Calculated properties

reduced-density amorphous InGaZnO4 (ρ = 5.24 g cm⁻³), In atom (bonded to 6 O; 3.91 Å from the defect) at interstitial H (charge -1; as H on metal; nearest metals In at 1.8 Å, Zn at 2.0 Å, Zn at 2.4 Å, Zn at 2.5 Å and In at 3.2 Å)
functional: r²SCAN
remark: such values missed their lab check, which had only other elements; a learned potential made the glass; usually not the lowest form at this charge
quadrupole coupling C_Q of ¹¹⁵In: -208 MHz
field-gradient asymmetry η: 0.75